Calculated properties

EAM (force field) predicts that orthorhombic TaCuAl2 (Fmmm, No. 69) (remark: doubtful: it relaxed to a cell whose proportions differ from the given one's by over 8%) has a volume of 15.4 Å³/atom.